Crystal & Symmetry & Case & Method & Remark & Result & measured \\
\hline
GeSb2STe3 & - & sheet, -3% uniaxial strain in its plane, at right angles to a shortest lattice vector & PET-OMat-S (machine-learned potential) & - & energy relative to the unstrained cell 2.870 meV/atom; uniaxial stress, positive in tension -1.405 N/m & - \\
TaNb3O8 & C2/m & - & revPBE & - & density of states within about 0.4 eV of the Fermi level 0.469 states/eV per atom & - \\
GeYSbSe4 & - & sheet, on the lattice of GeBiSbSe4 & HSE06@PBE & - & ionization energy 6.1 eV & - \\
Ge4SSe3 & Pm, No. 6 & under an applied pressure of 2 GPa & r2SCAN & - & calculated smallest direct gap 1.063 eV & - \\
MgHg2S3 & P3m1, No. 156 & - & SevenNet-l3i5 (machine-learned potential) & - & bulk modulus 48 GPa & - \\
AgCu3O2 & Cmce, No. 64 & -2% uniaxial deformation along [100] & PBEsol0 & - & calculated smallest direct gap 2.513 eV & - \\
Sr2HfTiO6 & I4/m, No. 87 & under biaxial strain of +3% in the (110) plane & PBEsol & - & lattice constant c 8.291 Å; density 6.266 g/cm³; mean distance to the nearest neighbour 2.120 Å; shortest distance from Sr to its first shell of neighbours 2.642 Å; longest distance from Sr to its first shell of neighbours 3.193 Å; strain normal to the (110) plane -1.547 % & - \\
InAlAsSb & P3m1, No. 156 & - & PBEsol & - & lowest optical phonon at the zone centre (negative if imaginary) 40.47 cm⁻¹ & - \\
TiW2NbO8 & Pmmm, No. 47 & - & PBEsol & - & density of states within about 0.4 eV of the Fermi level 0.465 states/eV per atom & - \\
SnMgO2 & P4mm, No. 99 & under an applied pressure of 2 GPa & RPBE+D3 & - & volume 16 Å³/atom & - \\
SrBaRu2O6 & P4/mmm, No. 123 & (001)-plane biaxial strain: -1.5%, cell clamped out of plane & PBEsol & doubtful & energy relative to the unstrained cell 8.906 meV/atom & - \\
rock salt InN & - & - & GFN1-xTB (tight binding) & - & longitudinal speed of sound in a polycrystal 5.406 km/s; transverse speed of sound in a polycrystal 3.100 km/s; elastic Debye temperature 421.9 K & InN (wurtzite, P63mc): Debye temperature = 660 K (calorimetric, calorimetry) \\